MgCd$_2$Te$_3$ in Cc by HSEsol -> ΔH$_f$ -0.70 eV atom⁻¹
Ho4S3 in R-3m by r²SCAN -> twice the first moment of the Eliashberg function α²F(ω) in r2SCAN 91 meV², logarithmically averaged phonon energy ħω_log 12.2 meV
ZnHfN$_2$ in P3m1 by an optimally tuned hybrid (PBE-based) -> tuned SR EXX fraction 19.2 %, position variance ⟨r²⟩ − ⟨r⟩² of the tuning Wannier function 1.79 Å²
Fe$_3$Ag in Pm$\bar{3}$m by r²SCAN -> largest site-resolved magnetic moment 3.00 μ_B, μ_0M_s 1.87 T, magnitude of the spin polarization at the Fermi level 74 %, energy advantage of parallel spin alignment over the best alternative arrangement 114 meV per magnetic atom
MnIr$_5$ in P2/m by r2SCAN+rVV10 -> computed electronic band gap 0.00 eV
Ca$_2$AsCl in R$\bar{3}$m by Boltzmann equation in r2SCAN+rVV10 -> wave-like tunneling fraction of the lattice thermal conductivity at room temperature from the Boltzmann transport equation with r2SCAN 8.66 %, maximum-to-minimum directional phonon thermal conductivity ratio at room temperature from vdW-corrected r²SCAN 1.43, vdW-corrected r2SCAN phonon thermal conductivity κ$_{ph}$ in the direction of poorest heat conduction at room temperature 1.23 W/mK, mean fractional phonon linewidth ⟨Γ/ω⟩ at room temperature from vdW-corrected r²SCAN 5.1 %, average lattice thermal conductivity at room temperature from the Boltzmann transport equation with r2SCAN 1.59 W/mK
MnNi$_7$ in Fm$\bar{3}$m by Meep, on r2SCAN -> wire grid polarizer contrast ratio at 193 nm 10.2 dB, optical transmission through the wire-grid polarizer (WGP) at 193 nm 26 %
HfZr$_3$BN$_3$ in Pm$\bar{3}$m by Eliashberg theory (on r2SCAN's linear response, with PBEsol's spin-orbit correction) -> ξ$_{clean}$ (r²SCAN, incl. spin-orbit coupling correction, if any) 124 nm, λ⟨ω²⟩ (r2SCAN, with any SOC correction) 1075 meV², Allen-Dynes logarithmic average frequency ω$_{ln}$ (r2SCAN, any SOC correction included) 29.0 meV
Zr$_3$Rh$_3$Ga in Cmcm by linear response in r2SCAN -> electron-phonon coupling constant λ 0.60
BaCuScS$_3$ in Cmcm by r²SCAN -> ion-clamped dielectric constant 6.87, lowest zone-center optical phonon frequency 65 1/cm, frequency of the highest optical mode at the Γ point (LO–TO splitting included) 348 1/cm, mean polar phonon frequency 151 1/cm
Sr3LaNb3O12 in R3 by HSE -> computed electronic band gap 4.73 eV
CaDy4Zn5 in P4/mmm by linear response in PBEsol -> electron-phonon coupling constant λ 0.68